Relaxed structures from a DFT study of F on O's site next to La on Hf's site in HfO2 (P21/c)

They can include metastable forms and reference structures, such as a clean host or a free molecule. Learned potentials proposed many of the starting structures, and made any amorphous part.

A periodic cell (FHf47LaO95, charge +1, net moment 1 μB), relaxed in r2SCAN:
144
Lattice="-4.2421 10.3633 -5.2226 4.2421 10.3633 5.2226 11.0983 -5.1817 -5.2226" pbc="T T T"
Hf 7.725 7.63 -9.012
O 6.207 6.497 -8.029
O 6.52 3.772 -7.864
O 6.697 9.101 -7.736
O 8.437 1.807 -6.98
O 3.382 6.907 -7.018
F 8.551 7.117 -7.004
Hf -0.01 8 -6.743
Hf 5.112 7.969 -6.742
Hf 7.29 0.205 -6.311
La 7.394 5.217 -6.334
Hf 2.199 5.392 -6.321
Hf 2.202 10.563 -6.301
Hf 7.314 10.564 -6.302
O 9.052 -0.827 -6.059
O 3.919 4.323 -6.046
O 9.514 4.363 -5.97
O -1.189 9.518 -6.015
O 3.936 9.494 -6.045
O 9.064 9.498 -6.037
O 10.867 -3.824 -5.368
O 5.717 1.279 -5.342
O 10.872 1.347 -5.335
O 0.628 6.522 -5.342
O 5.69 6.553 -5.258
O 10.863 6.593 -5.299
O 0.623 11.689 -5.319
O 5.731 11.692 -5.341
O 10.854 11.717 -5.331
O 6.113 3.717 -5.059
O 1.119 9.029 -5.115
O 6.26 9.032 -5.117
O 8.035 0.852 -4.4
O 2.911 6.014 -4.398
O 2.928 11.194 -4.394
O 8.046 11.228 -4.416
O 8.135 6.074 -4.262
O -2.207 11.225 -4.334
Hf 9.748 15.315 -4.151
Hf 9.748 -0.209 -4.134
Hf 4.643 4.957 -4.118
Hf 4.669 10.134 -4.141
Hf 9.756 10.137 -4.124
Hf -0.46 10.156 -4.126
Hf 9.821 5.009 -3.981
Hf 6.858 2.346 -3.671
Hf 12.004 2.332 -3.665
Hf 6.862 7.547 -3.67
Hf 1.79 7.564 -3.724
Hf 12.005 7.58 -3.682
Hf 1.782 12.727 -3.715
Hf 6.837 12.733 -3.714
Hf 11.946 12.729 -3.725
O 3.499 13.787 -3.452
O 8.604 -1.723 -3.428
O 3.477 3.442 -3.406
O 8.6 3.453 -3.445
O 3.506 8.611 -3.441
O 8.591 8.649 -3.398
O -1.683 8.667 -3.394
O -1.594 13.824 -3.417
O 8.499 13.842 -3.432
O 5.293 1.247 -2.707
O 10.412 1.247 -2.717
O 0.208 6.422 -2.749
O 5.291 6.423 -2.687
O 10.449 6.46 -2.657
O 0.168 11.64 -2.703
O 5.27 11.605 -2.723
O 10.407 11.569 -2.719
O 5.302 16.806 -2.715
O 5.802 -1.255 -2.5
O 0.694 3.934 -2.509
O 5.796 3.921 -2.479
O 10.916 3.923 -2.462
O 0.689 9.1 -2.519
O 5.791 9.101 -2.499
O 10.919 9.091 -2.496
O 0.738 14.328 -2.497
O 5.777 14.289 -2.502
O 2.488 1.739 -1.767
O 7.604 1.732 -1.77
O 12.737 1.715 -1.8
O 2.485 6.927 -1.794
O 12.747 6.915 -1.794
O 2.474 12.119 -1.788
O 7.565 12.069 -1.808
O 2.494 17.32 -1.78
O 7.585 6.942 -1.74
Hf -0.837 7.856 -1.618
Hf -0.886 2.816 -1.546
Hf 4.228 2.799 -1.514
Hf 9.324 2.806 -1.511
Hf 4.218 7.986 -1.518
Hf 9.32 7.999 -1.499
Hf 9.259 13.117 -1.532
Hf 4.227 13.163 -1.531
Hf -0.731 13.276 -1.503
Hf 1.322 0.215 -1.087
Hf 1.361 5.39 -1.097
Hf 6.431 5.397 -1.077
Hf 11.557 5.413 -1.054
Hf 1.313 10.602 -1.095
Hf 6.412 10.561 -1.08
Hf 1.363 15.809 -1.074
O 3.064 4.328 -0.812
O 8.169 4.341 -0.828
O 13.274 4.317 -0.813
O 3.035 9.515 -0.831
O 8.151 9.507 -0.8
O 3.073 14.708 -0.838
O 4.856 6.522 -0.099
O 9.97 6.521 -0.087
O 4.852 11.693 -0.114
O 5.36 3.839 0.12
O 10.453 3.847 0.11
O 0.248 3.868 0.087
O 5.343 9.026 0.109
O 10.477 9.024 0.109
O 5.369 14.194 0.1
O 0.293 14.262 0.116
O 0.255 19.403 0.081
O 0.314 9.085 0.17
O 2.067 6.031 0.817
O 7.152 6.022 0.848
O 12.29 6.058 0.816
O 2.05 11.223 0.817
O 7.164 11.219 0.823
O 2.086 16.413 0.833
Hf 3.806 4.977 1.089
Hf 8.894 4.973 1.093
Hf 8.894 10.149 1.088
Hf 3.776 10.159 1.081
Hf 3.812 15.316 1.059
Hf 6.003 7.566 1.522
Hf 11.112 7.564 1.534
Hf 6.004 12.733 1.528
O 2.598 8.637 1.791
O 7.729 8.631 1.799
O 2.637 13.811 1.772
O 4.433 6.451 2.509
O 4.432 11.622 2.49
O 4.917 9.12 2.712
Hf 3.363 7.996 3.692

A periodic cell (FHf47LaO95), relaxed in r2SCAN:
144
Lattice="-4.2421 10.3633 -5.2226 4.2421 10.3633 5.2226 11.0983 -5.1817 -5.2226" pbc="T T T"
La 7.799 7.671 -9.011
O 6.143 6.353 -7.812
O 6.673 3.879 -7.716
O 6.538 9.226 -7.662
O 8.461 1.739 -7
O 3.339 6.93 -7.004
Hf 5.065 2.795 -6.756
F 8.59 6.886 -6.817
Hf 0.022 7.982 -6.758
Hf 5.072 7.988 -6.729
Hf 7.268 0.219 -6.319
Hf 2.195 5.391 -6.313
Hf 2.191 10.582 -6.305
Hf 7.3 10.597 -6.298
Hf 7.212 5.309 -6.246
O 9.021 4.358 -6.066
O -1.134 9.497 -6.1
O 8.926 -0.884 -6.048
O 3.93 4.331 -6.029
O 3.912 9.513 -6.034
O 9.027 9.454 -6.027
O 10.771 -3.921 -5.45
O 5.704 1.358 -5.32
O 10.834 1.388 -5.335
O 0.631 6.512 -5.33
O 5.709 6.524 -5.282
O 10.867 6.539 -5.312
O 0.621 11.702 -5.318
O 5.734 11.7 -5.34
O 10.853 11.684 -5.33
O 6.224 3.859 -5.107
O 1.15 9.013 -5.121
O 6.224 9.023 -5.089
O 7.993 0.867 -4.4
O 2.916 6.027 -4.388
O 8.019 6.034 -4.398
O -2.175 11.005 -4.415
O 2.927 11.219 -4.4
O 8.044 11.224 -4.397
Hf 9.704 -0.173 -4.146
Hf 4.628 4.975 -4.106
Hf 9.759 4.977 -4.134
Hf -0.432 10.118 -4.149
Hf 4.655 10.146 -4.133
Hf 9.759 10.142 -4.131
Hf 9.78 15.33 -4.134
Hf 6.848 2.382 -3.674
Hf 11.976 2.385 -3.709
Hf 11.983 7.543 -3.683
Hf 1.762 7.559 -3.691
Hf 6.859 7.559 -3.682
Hf 1.769 12.741 -3.695
Hf 6.865 12.743 -3.703
Hf 11.989 12.727 -3.694
O -1.59 8.565 -3.453
O 8.608 -1.761 -3.446
O 3.484 3.441 -3.407
O 8.582 3.46 -3.439
O 3.494 8.626 -3.431
O 8.588 8.628 -3.423
O 3.515 13.788 -3.446
O 8.593 13.815 -3.426
O -1.361 13.86 -3.307
O 5.285 1.257 -2.704
O 10.396 1.313 -2.743
O 0.191 6.436 -2.717
O 5.289 6.433 -2.7
O 10.389 6.436 -2.722
O 0.19 11.622 -2.698
O 5.303 11.616 -2.729
O 10.393 11.608 -2.722
O 5.304 16.79 -2.73
O 5.813 -1.248 -2.512
O 0.691 3.926 -2.537
O 5.784 3.928 -2.491
O 10.902 3.938 -2.508
O 0.692 9.103 -2.496
O 5.791 9.11 -2.49
O 10.888 9.104 -2.511
O 5.806 14.289 -2.506
O 0.856 14.312 -2.434
O 2.466 1.749 -1.751
O 7.602 1.739 -1.792
O 12.723 1.713 -1.807
O 2.505 6.924 -1.789
O 7.596 6.926 -1.776
O 12.698 6.904 -1.806
O 2.503 12.096 -1.786
O 7.591 12.103 -1.792
O 2.52 17.302 -1.797
Hf -0.925 2.817 -1.556
Hf 4.205 2.807 -1.503
Hf 9.336 2.811 -1.534
Hf -0.909 8.002 -1.53
Hf 4.225 7.998 -1.521
Hf 9.328 7.99 -1.52
Hf 4.232 13.166 -1.527
Hf -0.701 13.259 -1.464
Hf 1.335 0.173 -1.098
Hf 1.301 5.418 -1.104
Hf 6.443 5.398 -1.084
Hf 11.546 5.388 -1.082
Hf 1.33 10.574 -1.082
Hf 6.432 10.578 -1.084
Hf 1.385 15.805 -1.071
O 3.009 4.299 -0.776
O 8.169 4.336 -0.829
O 13.247 4.285 -0.803
O 3.055 9.509 -0.818
O 8.167 9.524 -0.826
O 3.1 14.707 -0.816
O 4.881 6.539 -0.112
O 9.98 6.515 -0.111
O 4.864 11.698 -0.122
O 0.096 4.001 -0.048
O 10.466 3.841 0.105
O 5.359 3.857 0.114
O 5.365 9.036 0.116
O 10.454 9.029 0.108
O 0.232 9.058 0.109
O 0.285 14.237 0.13
O 5.385 14.198 0.102
O 0.235 19.362 0.108
O 2.04 6.023 0.822
O 7.164 6.021 0.83
O 12.288 6.03 0.823
O 2.062 11.218 0.821
O 7.163 11.212 0.833
O 2.076 16.394 0.836
Hf 3.827 5.024 1.082
Hf 8.9 4.962 1.085
Hf 3.787 10.148 1.091
Hf 8.897 10.152 1.09
Hf 3.812 15.324 1.086
Hf 6.02 7.571 1.521
Hf 11.117 7.554 1.513
Hf 5.993 12.734 1.525
O 2.613 8.63 1.797
O 7.757 8.609 1.765
O 2.611 13.811 1.781
O 4.446 6.448 2.509
O 4.435 11.617 2.466
O 4.924 9.092 2.719
Hf 3.342 7.98 3.704

A periodic cell (FHf47LaO95, charge -2), relaxed in r2SCAN:
144
Lattice="-4.2421 10.3633 -5.2226 4.2421 10.3633 5.2226 11.0983 -5.1817 -5.2226" pbc="T T T"
Hf 7.686 7.556 -8.974
O 6.122 6.41 -7.994
O 6.655 9.219 -7.786
O 6.642 3.913 -7.723
F 8.777 5.976 -7.572
O 8.493 1.69 -7.045
O 3.408 6.91 -7.012
Hf 5.085 2.82 -6.738
Hf -0.036 7.98 -6.749
Hf 5.24 7.966 -6.747
La 9.965 7.849 -6.605
Hf 7.298 0.215 -6.306
Hf 2.217 5.429 -6.306
Hf 7.266 5.42 -6.275
Hf 2.222 10.56 -6.301
Hf 7.277 10.642 -6.296
O -1.213 9.471 -6.055
O 9.016 -0.87 -6.032
O 3.913 4.324 -6.029
O 3.946 9.485 -6.037
O 9.042 9.798 -6.015
O 8.999 4.195 -5.919
O 10.818 -3.862 -5.36
O 0.64 11.697 -5.361
O 5.729 1.34 -5.336
O 10.849 1.306 -5.341
O 0.62 6.529 -5.336
O 5.633 6.476 -5.273
O 5.706 11.739 -5.316
O 10.86 11.741 -5.312
O 10.992 6.342 -5.186
O 6.214 3.856 -5.102
O 1.095 9.039 -5.092
O 6.229 9.094 -5.109
O -2.109 11.355 -4.623
O 8.13 6.054 -4.464
O 8.038 0.878 -4.407
O 2.899 6.024 -4.381
O 2.943 11.226 -4.413
O 7.99 11.252 -4.328
Hf -0.488 10.165 -4.153
Hf 9.764 -0.195 -4.139
Hf 9.804 4.913 -4.108
Hf 4.645 4.97 -4.116
Hf 4.649 10.139 -4.136
Hf 9.759 10.207 -4.111
Hf 9.773 15.307 -4.141
Hf 6.904 7.561 -3.791
Hf 6.863 2.378 -3.694
Hf 12.004 2.363 -3.697
Hf 12.012 7.543 -3.679
Hf 1.743 7.564 -3.685
Hf 1.755 12.741 -3.69
Hf 11.996 12.748 -3.696
Hf 6.842 12.765 -3.677
O 8.646 8.605 -3.505
O -1.735 13.824 -3.514
O 8.62 -1.729 -3.428
O 3.489 3.431 -3.445
O 8.557 3.468 -3.367
O 3.477 8.629 -3.418
O -1.637 8.655 -3.411
O 3.504 13.815 -3.424
O 8.574 13.826 -3.416
O 0.317 11.513 -2.768
O 5.31 1.242 -2.738
O 10.388 1.313 -2.731
O 0.195 6.416 -2.723
O 5.31 6.437 -2.716
O 10.415 6.442 -2.686
O 5.294 11.618 -2.713
O 10.41 11.639 -2.708
O 5.31 16.808 -2.714
O 0.72 14.319 -2.554
O 5.786 -1.264 -2.483
O 0.7 3.915 -2.504
O 5.789 3.925 -2.495
O 10.904 3.939 -2.489
O 0.684 9.052 -2.465
O 5.812 9.097 -2.524
O 10.896 9.109 -2.457
O 5.793 14.311 -2.486
O 2.532 1.7 -1.882
O 7.625 6.896 -1.854
O 7.602 1.727 -1.79
O 12.68 1.819 -1.77
O 2.51 6.902 -1.79
O 12.734 6.909 -1.793
O 2.525 12.092 -1.787
O 7.591 12.121 -1.768
O 2.492 17.239 -1.817
Hf -0.888 2.818 -1.528
Hf 4.226 2.792 -1.533
Hf 9.32 2.821 -1.512
Hf -0.898 7.983 -1.504
Hf 4.254 7.966 -1.539
Hf 9.341 7.972 -1.532
Hf 4.226 13.179 -1.516
Hf 1.328 0.238 -1.127
Hf 1.337 5.392 -1.095
Hf 6.438 5.406 -1.095
Hf 11.544 5.408 -1.073
Hf 1.381 10.549 -1.09
Hf 6.446 10.572 -1.109
Hf 1.287 15.728 -1.086
O 3.056 4.31 -0.835
O 8.154 4.33 -0.797
O 13.275 4.33 -0.823
O 3.091 9.483 -0.817
O 8.181 9.506 -0.849
O 3.036 14.679 -0.81
O 4.862 6.502 -0.103
O 9.972 6.531 -0.099
O 4.889 11.692 -0.122
O 0.221 3.831 0.082
O 5.359 3.837 0.096
O 10.467 3.872 0.119
O 0.28 8.972 0.122
O 5.393 9.007 0.091
O 10.473 9.031 0.137
O 5.35 14.214 0.107
O 0.264 19.414 0.103
O 0.289 14.265 0.227
O 2.062 6.038 0.816
O 12.28 6.038 0.814
O 7.183 6.057 0.795
O 7.179 11.2 0.795
O 2.173 11.263 0.812
O 2.085 16.437 0.798
Hf 3.779 4.917 1.106
Hf 8.9 4.979 1.098
Hf 3.821 10.137 1.08
Hf 8.901 10.134 1.087
Hf 3.786 15.334 1.08
Hf 5.988 7.535 1.528
Hf 6.013 12.732 1.496
Hf 11.151 7.564 1.554
O 2.625 8.639 1.789
O 7.723 8.622 1.786
O 2.624 13.832 1.813
O 4.393 6.441 2.509
O 4.443 11.621 2.49
O 4.932 9.094 2.703
Hf 3.353 7.999 3.698
